* CuTiF6 in P-1, No. 2, on the lattice of CuSnF6: GGA-PBEsol largest local spin magnetic moment μ_spin 0.742 μB
* YNi4Zn4Al4 in I4/mmm: GGA-PBE ΔEf -0.45 eV per atom
* sc As: MS2 (remark: doubtful) mean density of states in a window of roughly ±0.2 eV centred on EF 0.434 states/eV per atom
* Tl2BiSbTe4 in C2/m, -0.75% uniaxial strain along [100]: GGA-PBE a-axis length 15.93 Å, cell parameter along the b axis 4.545 Å, lattice constant c 7.863 Å, calculated density 7.391 g/cm³, average nearest-neighbor distance ⟨dNN⟩ 3.196 Å, minimum first-shell distance around Sb 3.111 Å
* SnGe3 in P-4m2, No. 115, -1% biaxial strain in the (100) plane: GFN1-xTB (tight binding) lowest optical phonon frequency at Γ (imaginary shown as negative) 45.23 cm⁻¹
* Ta3WC4 in C2/m, No. 12, C2/m order with 46% unlike pairs: r²SCAN+rVV10 (remark: doubtful: it includes the strain energy of another functional's geometry) ΔEf -0.50 eV per atom
* WMo3S8 in Imm2, No. 44, -1.5% biaxial strain in the (010) plane: optB88-vdW E_strain 7.053 meV/atom, average of the two in-plane principal stresses (tension taken as positive) -4.142 GPa
* hcp Ti: PW91 mean density of states in a window of roughly ±0.2 eV centred on EF 1.094 states/eV per atom, average Fermi velocity 2.709 10⁵ m/s